Task: estimate the ωB97M-V/SMD//B3LYP-D4 result for the Ge wet-etch step modeled by Ge-Ge cleavage of the GeH2(GeH3)-GeH3 cluster with F⁻(aq) (3 more waters included explicitly, 1 mol dm⁻³ etchant, proceeds directly with no adduct) (remark: this method missed its lab check).
Answer: electronic energy of the entrance-channel complex relative to the separated-reactant asymptote -24.5 kJ/mol, electronic energy of intermediate IM (target bond cleaved, entering group bonded to the central atom) measured from the separated-reactant limit 76.8 kJ/mol, electronic energy of the second transition state relative to the separated reactants (Ge-O forms and H transfer) 114.8 kJ/mol and ΔE_elec of the product complex vs. separated reactants 15.2 kJ/mol

Q: What does DFT (PBEsol) give for Ti in #194 (under uniaxial tension along [2-1-10], all other stress components relaxed) (remark: in r2SCAN the structure is unstable, or nearly so, even before it's strained; sensitive to the electronic smearing)?
A: The true tensile stress σ at ε = 1% is 1.15 GPa, the true tensile stress σ at ε = 2.5% is 2.55 GPa, the true tensile stress σ at ε = 3.8% is 3.23 GPa, the true tensile stress σ at ε = 4.4% is 3.42 GPa, the true tensile stress σ at ε = 5% is 3.50 GPa and the true tensile stress σ at ε = 6.2% is 3.51 GPa.

Task: estimate the ωB97X-D3(BJ) result for gaseous SiF4(PMe3)⁻ (doublet, in loosely held pieces, anion of: tetrafluoro(trimethylphosphine)silicon) (remark: the ion is at best metastable).
Answer: vibrational zero-point energy 3.380 eV

Task: estimate the RPBE on rescaled PBEsol geometries result for the solute Cd on the (111) surface of Ni in Fm-3m (unreconstructed, with the A step (close-packed, with a square microfacet), on the vicinal (557) surface with terraces 12.0 Å wide, one Cd per 7.3 Å of step) (remark: not checked against measurements).
Answer: energetic preference for the best step site over the best terrace site (positive for accumulation at steps) 0.38 eV, change in step formation energy per unit length when Cd moves from a terrace site to a step site -50 meV/Å, log10 enrichment factor of the preferred step site over the preferred terrace site from dilute-limit Boltzmann statistics at 25 °C 6.4, log10 enrichment factor of the preferred step site over the preferred terrace site from dilute-limit Boltzmann statistics at 200 °C 4.0 and log10 enrichment factor of the preferred step site over the preferred terrace site from dilute-limit Boltzmann statistics at 400 °C 2.8

Task: estimate the LAK on r2SCAN geometries result for an O atom (bonded to 1 Ga and 3 Zn; 3.38 Å from the defect) at interstitial H (charge -1; as a hydroxyl; nearest metals Ga at 2.3 Å, Zn at 2.4 Å, In at 2.6 Å, Zn at 2.9 Å and In at 3.0 Å) in amorphous InGaZnO4 of low density (4.75 g/cm³) (remark: such values missed their lab check; a learned potential made the glass; metals trap two of the electrons, and in HSE06 such forms are almost never as stable as charge +1).
Answer: ¹⁷O QCC (C_Q) -1.43 MHz

Q: What does r2SCAN+rVV10 give for C2H4 adsorbed on a free monolayer of MoS2 (coverage 0.72 per nm², intact)?
A: The sum of the net atomic Bader charges over the adsorbate is 0.01 e and the E_vac(after adsorption) − E_vac(before adsorption) is -0.04 eV.

Task: estimate the DFT (r2SCAN) result for an In atom (bonded to 7 O; to 6 O without the defect; 2.71 Å from the defect) at interstitial H (charge -1; as a hydroxyl; nearest metals Ga at 2.4 Å, In at 2.7 Å, In at 2.7 Å, In at 2.8 Å and In at 2.8 Å) in amorphous oxide with a metal composition of In:Ga:Zn = 2:1:1 (remark: such values missed their lab check, which had only other elements; a learned potential made the glass; metals trap two of the electrons, and in HSE06 such forms are almost never as stable as charge +1).
Answer: ¹¹⁵In C_Q -144 MHz and asymmetry parameter of the nuclear quadrupole interaction 0.61

Task: estimate the hybrid DFT (HSE06) result for B_Cd in zinc-blende CdS.
Answer: nearest-neighbour distance dNN of B (neighbour: S), charge +1 2.01 angstrom and distance of the B atom from the lattice site, charge +1 0.02 angstrom

Q: What does HSE06-D3(BJ)//r2SCAN+rVV10 give for the ligand transfer F* + SiCl2(CH3)2 → Cl* + SiFCl(CH3)2, which hands Cl to a top Zn atom (originally bonded to 5 F) on ZnF2(110) (1.65 nm² cell) (remark: not checked against measurements)?
A: The reactant adsorption energy before reaction (negative means binding) is -1.05 eV, the overall reaction energy, separated reactants to separated products is -0.67 eV, the reaction energy before product desorption, relative to the separated reactants is -0.96 eV and the reaction energy of the product desorption step is 0.29 eV.

Q: What does DFT (r2SCAN) give for an O atom (bonded to 3 In and 1 Ga; 3.02 Å from the defect) at an O vacancy (charge 0; the missing O was bonded to 1 In, 1 Ga and 1 Zn; nearest metals Ga at 1.6 Å, Zn at 1.6 Å, In at 2.0 Å, In at 3.5 Å and Ga at 3.6 Å) in amorphous oxide with a metal composition of In:Ga:Zn = 2:1:2 (remark: not checked against measurements; a learned potential made the glass; with the core hole its sign may differ)?
A: The O 1s binding energy shift without final-state effects, relative to the O average in the defect-free film is 0.28 eV and the defect-induced initial-state shift in the O 1s binding energy of the same atom is 0.11 eV.

Task: estimate the B2GP-PLYP-D3(BJ)//ωB97X-D3(BJ) result for the gas-phase ion-pair formation e⁻ + GeMe3(dmae) → GeMe2(dmae)⁺ + CH3⁻ + e⁻ (dmae: 2-dimethylaminoethoxo) (remark: not checked against measurements).
Answer: thermodynamic energy threshold E_thr at 0 K 7.69 eV

Q: What does scalar-relativistic r2SCAN give for an isolated pair of neutral Ca and Xe atoms (lowest electronic state found, spin-unrestricted)?
A: The number of spin-up minus spin-down electrons with the atoms 0.25 Å apart is 2, the number of spin-up minus spin-down electrons with the atoms 0.35 Å apart is 2, the number of spin-up minus spin-down electrons with the atoms 0.4 Å apart is 2, the number of spin-up minus spin-down electrons with the atoms 0.45 Å apart is 0.00, the number of spin-up minus spin-down electrons with the atoms 0.5 Å apart is 0.00 and the number of spin-up minus spin-down electrons with the atoms 0.6 Å apart is 0.00.